Ta2NbSi3C6 (P3m1); DFT (PBEsol); formation energy from the elements: 0.05 eV per atom
MnNi₅ (P4/mmm); DFT (PBEsol) (remark: not the ground state; without LO-TO splitting); ω_max(Γ): 296 cm-1
SrPd₅ (P6/mmm); r2SCAN+rVV10+SOC; formation energy from the elements: -0.36 eV per atom
SrLa₂Te₂F₄ (I4/mmm); optPBE-vdW; B_0: 66 GPa
LuZr4 (I4/m), on the lattice of ScZr4; DFT (PBEsol); e-ph resistivity at 300 K (I ∥ ab): 50.05 micro-ohm cm; c-axis resistivity due to electron-phonon scattering at 300 K: 51.32 micro-ohm cm; electron-phonon coupling strength λ: 1.115; mean free path of electrons at 300 K: 1.773 nm
La₂PtGa₃ (Imm2); HISS; V/N: 23.5 Å^3/atom
LuScAl₂O₆ (R3); mBEEF (remark: doubtful: the cell isn't fully relaxed); V/N: 10.1 Å^3/atom
TiRh2 (Cmmm), -0.5% biaxial strain in the (001) plane; PET-OMAD-S (machine-learned potential) (remark: without LO-TO splitting); ω_max(Γ): 284 cm-1
ZnSn₂ (C2/m); DFT (PBEsol); softest optical mode frequency at q = 0 (negative if unstable): 25.28 cm-1
2Ha-TaSe₂, +1.6% [1-100] uniaxial strain, lateral dimensions fixed; r2SCAN+D3(BJ) (remark: without LO-TO splitting); ω_max(Γ): 262 cm-1
MgBe₄S₂Se₃ (Imm2); r2SCAN+D4; mean high-frequency relative permittivity: 5.106; static refractive index n(0) averaged over directions: 2.260
KLuO₂ (P6₃/mmc), [1-100]–[11-20] shear strain: +2.25%; TASK; calculated minimum direct band gap: 6.091 eV
SmTlSe₂ (R-3m); LDA (VWN); DOS near E_F (about ±0.2 eV): 3.152 states/eV per atom; avg. Fermi velocity v_F: 0.559 10⁵ m/s; spin polarization P close to the Fermi level: 95.80 %; largest local magnetic moment (spin contribution): 5.373 μB
Nb₅VCN₅ (P3m1); hybrid DFT (HSE06) (remark: doubtful: it includes the strain energy of another functional's geometry); formation energy from the elements: -1.08 eV per atom
SnPbGe₄S₂Te₄ (Cm); DFT (r2SCAN); V/N: 27.7 Å^3/atom
Ba₃PbTa₂O₉ (P-3m1); MACE-MPA-0 (machine-learned potential) (remark: without LO-TO splitting); ω_max(Γ): 764 cm-1
MgMnNi₄Au₂N₂ (I4/mmm), biaxial ε_∥ = -3%, (100) plane; DFT (PBEsol) (remark: not the ground state; without LO-TO splitting); ω_max(Γ): 720 cm-1
NaAuP₂ (Cm); TM (remark: doubtful: the cell isn't fully relaxed); calculated minimum direct band gap: 1.237 eV
Li₂Hg₂PSb (R3m), -1% uniaxial strain parallel to [1-100]; PET-MAD-S 1.6 (machine-learned potential); energy relative to the unstrained structure: 0.277 meV atom⁻¹; σ_uniaxial (tensile > 0): -0.468 GPa
Pb₃SnS₄ (Amm2), biaxial ε_∥ = +1.6%, (001) plane; DFT-LDA; energy relative to the unstrained structure: 5.747 meV atom⁻¹; mean biaxial stress (tension positive): 2.302 GPa
ZrPtAl (P63/mmc); DFT (PBEsol) (remark: without LO-TO splitting); ω_max(Γ): 324 cm-1
VWSe3Te (P3m1); PBEsol+SOC; magnetization M: 0.14 μB/atom
GaAl₃N₃As (P3m1); rVV10; softest optical mode frequency at q = 0 (negative if unstable): 43.89 cm-1
MgLa₂Al (P4/mmm); mBEEF; formation energy from the elements: -0.27 eV per atom